| formula | symmetry | method | alloy formation enthalpy from the P-1 parent compounds CsZnBP2O8 and CsZnBAs2O8 [meV atom⁻¹] |
|---|---|---|---|
| CsZnBAsPO8 | No. 1 | DFT (LDA) | 3.557 |